DFT results

| crystal | space group | case | method | remark | result |
|---|---|---|---|---|---|
| AgBa8Li3Na4Te8F8 | #25 | - | HSE06 | - | theoretical band gap in the presence of spin-orbit coupling 3.00 eV |
| Fe2Pb8O11 | #126 | - | r2SCAN | - | mean atomic volume 20.1 Å³ per atom |
| Zr3PS4 | R-3m | (0001) surface | r2SCAN | - | E_surf 0.04 J/m^2 |
| Cu2TiO3 | C2/m | - | r2SCAN | - | mean atomic volume 11.5 Å³ per atom |
| CrNaF6 | #62 | - | r2SCAN+U+rVV10 | - | enthalpy of formation -2.54 eV/atom |
| NdB3N4 | P-62c | - | r2SCAN | 4f moments left out | magnetic moment 0.00 μB/atom |
| Ni3Hf2Si4 | #64 | - | HSE06 | - | theoretical bandgap 0.00 eV |
| cerium gallate | #62 | H at an interstitial site | r2SCAN+U | may include the filling of a band | E_b of one added H atom -2.87 eV |
| TiOs3Si2 | P-3m1 | (11-20) surface | r2SCAN | - | E_surf 2.37 J/m^2 |
| TaTi47Hf15Si | #6 | compare: mixture | RPBE | - | DFT-RPBE band gap energy E_g 0.00 eV |
| ThNbGe | P4/nmm | (001) surface | r2SCAN | - | electron work function 2.93 eV |
| WTi4C5 | #87 | (001)-oriented surface | r2SCAN | - | E_surf 1.60 J/m^2 |